r2SCAN-L predicts that Rb₄MgP₂ (R3̄m, no. 166) (on the lattice of Rb4CdP2) has a theoretical band gap Eg of 0.62 eV.
PBEsol predicts that TaSi₄C₅ (P3m1, no. 156) has a theoretical band gap Eg of 0.00 eV.
HSE06 gives Zr₆Ta₃Ir₂Rh (Cmmm, no. 65) (+2.25% biaxial strain in the (100) plane, other dimensions held) a theoretical band gap Eg of 0.00 eV.
B1WC predicts that Te₄As₃PSe₂ (Cm, no. 8) has a theoretical band gap Eg of 0.86 eV.
PBEsol+DMFT gives AgMnInS₃ (P1, no. 1) (-1% biaxial strain in the (001) plane) a theoretical band gap Eg of 1.05 eV.
LDA (VWN) gives TiPt₂Se₆ (P3̄m1, no. 164) (at 2 GPa) a theoretical band gap Eg of 0.00 eV.
HSE12 gives Ru₄NiPd₃Si₄ (I4̄2m, no. 121) a theoretical band gap Eg of 0.00 eV.
BLYP+D3 gives ordered Ge₀.₅Si₀.₅O₂ (Cmmm, no. 65) (+2% biaxial strain in the (001) plane) a theoretical band gap Eg of 2.76 eV.